{"formula": "trigonal ordered Hf1.5Zr0.5CSb", "sg": "#156", "xc": "DFT (r2SCAN)", "antimony 5s band centre (filled states only, Fermi level at zero) [eV]": -9.99, "n(Sb 5p) per atom summed over filled states": 3.5, "antimony 5p band centre (filled states only, Fermi level at zero) [eV]": -3.51}
{"formula": "triclinic Ba2MoO5", "sg": "#1", "xc": "DFT (r2SCAN)", "modulus of elasticity in shear [GPa]": 19.4, "elastic modulus [GPa]": 50.6, "transverse contraction ratio": 0.30, "crystal density [g cm⁻³]": 4.81, "B [GPa]": 42.8, "universal anisotropy index A^U": 0.99}
{"formula": "orthorhombic Nb3RuIr2", "sg": "#65", "xc": "DFT (r2SCAN)", "g(EF) [per eV per atom]": 0.85}
{"formula": "monoclinic KMgMnCl6", "sg": "#15", "xc": "r²SCAN+U+rVV10 shifted to the HSE06 gap", "589 nm refractive index along an indicatrix axis inclined at 31° to a": 1.60, "n(589 nm) at 33° from c": 1.89, "index of refraction for b-polarized light (589 nm)": 1.95}
{"formula": "orthorhombic barium metaniobate", "sg": "#20", "xc": "r²SCAN + SOC", "SOC-induced valence-band spin splitting [meV]": 0.00, "conduction-band spin splitting Δc [meV]": 1}
{"formula": "tetragonal Mg4Ir3Zn", "sg": "#139", "xc": "DFT (r2SCAN)", "unscreened plasma energy of the conduction electrons [eV]": 5.24, "smallest principal value of unscreened ħω_p [eV]": 5.04, "lowest plasmon energy ħω_pl [eV]": 15.12, "Q_LSP (−ε′/ε″) at 633 nm": 0.67, "solar absorptance at zero transmittance [%]": 33, "visible transmittance T_vis at a film thickness of 10 nm [%]": 27}
{"formula": "CaZrPt2", "sg": "P4/mmm", "xc": "DFT (r2SCAN)", "formation energy from the elements [eV atom⁻¹]": -1.06}
{"formula": "tetragonal NiPdGa", "sg": "#129", "xc": "DFT (r2SCAN)", "absorption cross section per unit volume of a small sphere in water from 400 to 700 nm [μm²/μm³]": 18, "absorption cross section per unit volume of a small sphere in water from 700 to 1350 nm [μm²/μm³]": 7.3}